Computed values

Calculations on AlB2-type YB2 in #191 (+2% biaxial strain in the (0001) plane, other dimensions held) with PET-MAD-S 1.6 (machine-learned potential) yield a lowest zone-center optical phonon frequency (negative if imaginary) of 319.6 cm^-1.

With PBEsol, we obtain for ordered In1.5Al0.5O3 in #146 a unit-cell parameter a of 5.337 Å, a cell length c of 14.07 Å, a density of 6.710 g/cm³, a nearest-neighbor distance averaged over all atoms of 1.996 Å, a shortest center-to-vertex distance in the In coordination polyhedron of 2.108 Å and a d_max from In to its first coordination shell of 2.275 Å.

With WC, we obtain for Nb1 S4 W1 in #8 (-4.5% uniaxial strain along [010]) a mean density of states in a window of roughly ±0.2 eV centred on E_F of 0.504 states/eV per atom.

Calculations on Bi1 Sb3 Se3 Te3 in #160 (-2.25% biaxial strain in the (001) plane) with HSEsol yield a theoretical E_gap of 0.30 eV.

Calculations on an isolated sheet of Pb1 S2 Se2 Sn3 (+1.5% biaxial strain in its plane) with PET-OMat-S (machine-learned potential) yield an energy relative to the unstrained structure of 2.935 meV per atom and an average in-plane stress (tensile positive) of 0.636 N/m.

Calculations on Ge1 O8 Si2 Sn1 in #143 (at 6 GPa) with PBEsol yield a CBM effective mass of 0.51 m0.

With LDA, we obtain for Re1 Se3 Ta1 Te1 in #156 a mean density of states in a window of roughly ±0.2 eV centred on E_F of 0.833 states/eV per atom.

With SevenNet-0 (machine-learned potential), we obtain for Al7 N8 Y1 in #65 a lowest zone-center optical phonon frequency (negative if imaginary) of 119.5 cm^-1.

Calculations on RbCoSiO4 in Pnma with r2SCAN yield a largest single-site spin moment (m_max) of 3.000 μB.

Calculations on Ge1 Hf1 O8 Si2 in #6 with PBE yield a mean distance between the hafnium site and the 6 closest atoms of 2.051 Å.

With RPBE, we obtain for ordered Mg0.75Zn0.25S in #221 (-0.75% biaxial strain in the (001) plane) (remark: doubtful) a lowest zone-center optical phonon frequency (negative if imaginary) of -36.51 cm^-1.

Calculations on TaVN2 in P-6 (at 6 GPa) with PBE yield a unit-cell parameter a of 5.049 Å, a cell length c of 5.606 Å, a density of 10.46 g/cm³, a nearest-neighbor distance averaged over all atoms of 2.007 Å, a shortest center-to-vertex distance in the V coordination polyhedron of 1.920 Å and a d_max from V to its first coordination shell of 2.073 Å.